At the DFT (r2SCAN) level, a Bi-on-Zn substitution (Bi<sub>Zn</sub>) in wurtzite ZnTe (P6<sub>3</sub>mc) (1 of 18 replaced) shows a net μ<sub>spin</sub> per cell of 0.979 μB and a maximum atom-resolved spin moment of 0.291 μB.
According to hybrid DFT (HSE06), CuNiCo<sub>4</sub> (P3m1) (remark: doubtful: the run may have ended in a false, metastable or unconverged electronic or spin state) has a net μ<sub>spin</sub> per cell of 50.15 μB and a maximum atom-resolved spin moment of 2.101 μB.
According to DFT-PBEsol, an Ir-on-Sr substitution (Ir<sub>Sr</sub>) in Cu<sub>2</sub>SrO<sub>2</sub> (I4<sub>1</sub>/amd) (x_Ir = 10%) has a net μ<sub>spin</sub> per cell of 3 μB.
According to MS0, a Mo-on-Ti substitution (Mo<sub>Ti</sub>) in pseudobrookite-type TiAl<sub>2</sub>O<sub>5</sub> (1 of 6 replaced) has a net μ<sub>spin</sub> per cell of 1.999 μB and a maximum atom-resolved spin moment of 1.606 μB.
According to r2SCAN+rVV10, a neutral vacancy on the K sublattice (V<sub>K</sub>) in AuKI<sub>4</sub> (P2<sub>1</sub>/c) (24-atom host supercell) has a net μ<sub>spin</sub> per cell of 1 μB and a maximum atom-resolved spin moment of 0.132 μB.
At the rMS-RPBEl level, a Bi-on-Si substitution (Bi<sub>Si</sub>) in BaSi<sub>2</sub>TeO<sub>8</sub> (C2/m) (1 of 6 replaced) shows a net μ<sub>spin</sub> per cell of 1 μB and a maximum atom-resolved spin moment of 0.501 μB.
At the WC level, a neutral S-on-Cd antisite (S<sub>Cd</sub>) (next to 1 S and 3 Se) in ZnCd<sub>5</sub>S<sub>2</sub>Se<sub>4</sub> (P31m) (36-atom host supercell) shows a net μ<sub>spin</sub> per cell of 2 μB and a maximum atom-resolved spin moment of 0.842 μB.
At the DFT-PBEsol level, a neutral vacancy on the Ba sublattice (V<sub>Ba</sub>) in Ca<sub>2</sub>BaP<sub>2</sub> (P-3m1) (45-atom host supercell) shows a net μ<sub>spin</sub> per cell of 1.991 μB and a maximum atom-resolved spin moment of 0.147 μB.
According to DFT (r2SCAN), an Ir-on-Pt substitution (Ir<sub>Pt</sub>) in L12 Pt<sub>3</sub>Mn (x_Ir = 8.33%) (remark: doubtful: differences from other cells or methods may come from unequal k-meshes, smearings or other settings) has a net μ<sub>spin</sub> per cell of 17.16 μB.
According to AM05, a neutral vacancy on the Ba sublattice (V<sub>Ba</sub>) in Cr<sub>2</sub>Ba<sub>3</sub>S<sub>6</sub> (R-3c) (44-atom host supercell) (remark: not the ground state) has a net μ<sub>spin</sub> per cell of 22 μB and a maximum atom-resolved spin moment of 2.984 μB.
According to DFT (r2SCAN), a Lu-on-Ta substitution (Lu<sub>Ta</sub>) in wolframite-type TaScO<sub>4</sub> (1 of 4 replaced) has a net μ<sub>spin</sub> per cell of 2 μB and a maximum atom-resolved spin moment of 0.612 μB.
According to r2SCAN+D3(BJ), a neutral Zr interstitial in Zr2N2O (I4/mmm) (25-atom cell) (remark: doubtful: the moment doesn't fit the electron count, so bands are partly filled on this k-mesh) has a net μ<sub>spin</sub> per cell of 1.778 μB and a maximum atom-resolved spin moment of 0.525 μB.
According to DFT (r2SCAN), a Cl-on-O substitution (Cl<sub>O</sub>) (4-fold site) in VBiMg<sub>2</sub>O<sub>6</sub> (Cmcm) (1 of 24 replaced) has a net μ<sub>spin</sub> per cell of 1 μB and a maximum atom-resolved spin moment of 0.381 μB.
According to WC, a neutral vacancy on the Ca sublattice (V<sub>Ca</sub>) in monazite-type CaSeO<sub>4</sub> (24-atom host supercell) has a net μ<sub>spin</sub> per cell of 2 μB and a maximum atom-resolved spin moment of 0.513 μB.
At the DFT (r2SCAN) level, an In-on-Ge substitution (In<sub>Ge</sub>) (site 1 of 3) in triclinic CaGe<sub>2</sub>O<sub>5</sub> (1 of 8 replaced) shows a net μ<sub>spin</sub> per cell of 1 μB and a maximum atom-resolved spin moment of 0.276 μB.
According to r2SCAN+rVV10, a neutral Hg-on-P antisite (Hg<sub>P</sub>) in HgCs<sub>4</sub>P<sub>2</sub> (R-3m) (28-atom host supercell) has a net μ<sub>spin</sub> per cell of 1 μB and a maximum atom-resolved spin moment of 0.073 μB.
According to DFT-PBEsol, Ag substituting for K in KFeO2 (I-42d) (1 in 8) has a net μ<sub>spin</sub> per cell of 0.000 μB and a maximum atom-resolved spin moment of 3.236 μB.
According to r2SCAN+D3(BJ)-ATM, a Ca-on-Ta substitution (Ca<sub>Ta</sub>) in M'-TaYO<sub>4</sub> (1 of 4 replaced) has a net μ<sub>spin</sub> per cell of 3 μB and a maximum atom-resolved spin moment of 0.756 μB.
According to HSE06+D3(BJ), a neutral vanadium-on-Hf antisite (site 1 of 3) in TaHf<sub>3</sub>VS<sub>10</sub> (P3m1) (45-atom host supercell) has a net μ<sub>spin</sub> per cell of 4.179 μB and a maximum atom-resolved spin moment of 1.186 μB.
According to DFT-PBEsol, a Zn-on-Au substitution (Zn<sub>Au</sub>) in AuKRbAs (Ama2) (1 of 8 replaced) (remark: doubtful) has a net μ<sub>spin</sub> per cell of 0.250 μB and a maximum atom-resolved spin moment of 0.011 μB.
At the AM05 level, a neutral As-on-Ga antisite (As<sub>Ga</sub>) (site 1 of 6) in ordered GaAs<sub>0.625</sub>Sb<sub>0.375</sub> (Pmm2) (32-atom host supercell) shows a net μ<sub>spin</sub> per cell of 0.001 μB and a maximum atom-resolved spin moment of 0.000 μB.
According to r2SCAN+rVV10, a Sn-on-In substitution (Sn<sub>In</sub>) in InBiAg<sub>2</sub>S<sub>4</sub> (Pmn2<sub>1</sub>) (1 of 4 replaced) has a net μ<sub>spin</sub> per cell of 0.917 μB and a maximum atom-resolved spin moment of 0.120 μB.
At the DFT-PBEsol level, a H-on-O substitution (H<sub>O</sub>) (4-fold site) in polar orthorhombic HfO<sub>2</sub> (Pca2<sub>1</sub>) (x_H = 12.5%) shows a net μ<sub>spin</sub> per cell of 0.984 μB and a maximum atom-resolved spin moment of 0.085 μB.
According to r2SCAN+rVV10, a Co-on-Ni substitution (Co<sub>Ni</sub>) in β-NiC<sub>2</sub>O<sub>4</sub> (1 of 4 replaced) (remark: not the ground state) has a net μ<sub>spin</sub> per cell of 9 μB and a maximum atom-resolved spin moment of 2.645 μB.
According to r2SCAN+D4, a neutral vacancy on the In sublattice (V<sub>In</sub>) in InKP (C2/m) (36-atom host supercell) (remark: doubtful) has a net μ<sub>spin</sub> per cell of 0.500 μB and a maximum atom-resolved spin moment of 0.136 μB.
According to HLE16, a Nb-on-W substitution (Nb<sub>W</sub>) (next to 6 Se) in MoW<sub>3</sub>S<sub>2</sub>Se<sub>6</sub> (Cm) (1 of 6 replaced) (remark: doubtful) has a net μ<sub>spin</sub> per cell of 0.489 μB and a maximum atom-resolved spin moment of 0.199 μB.
At the AK13 level, a neutral Si vacancy (site 2 of 2) in SnSi6C7 (R3) (28-atom cell) shows a net μ<sub>spin</sub> per cell of 2 μB and a maximum atom-resolved spin moment of 0.431 μB.
According to DFT-PBEsol, a neutral native Cl interstitial (Cl<sub>i</sub>) in TcKCl<sub>3</sub> (Cc) (40-atom host supercell) has a net μ<sub>spin</sub> per cell of 1 μB and a maximum atom-resolved spin moment of 0.232 μB.
At the DFT-PBEsol level, a Hf-on-Bi substitution (Hf<sub>Bi</sub>) in BiLiO<sub>3</sub> (R3c) (1 of 8 replaced) shows a net μ<sub>spin</sub> per cell of 0.994 μB and a maximum atom-resolved spin moment of 0.084 μB.
At the DFT (r2SCAN) level, Pt substituting for Si in Mg2SiO4 (Fd-3m) (1 in 8) shows a net μ<sub>spin</sub> per cell of 2 μB and a maximum atom-resolved spin moment of 0.965 μB.
According to DFT (LDA), strontium replacing lanthanum in LaBi2AlO6 (R3, no. 146) (1 in 4) has a net μ<sub>spin</sub> per cell of 0.998 μB and a maximum atom-resolved spin moment of 0.144 μB.
At the DFT (r2SCAN) level, an In-on-Ge substitution (In<sub>Ge</sub>) (6-fold site) in SrGe<sub>2</sub>O<sub>5</sub> (C2/c) (1 of 8 replaced) shows a net μ<sub>spin</sub> per cell of 1 μB and a maximum atom-resolved spin moment of 0.272 μB.